We ran HISS+SOC on Ga$_2$OTi$_6$ (Fm-3m) and found that its volume is 14.5 Å3/atom.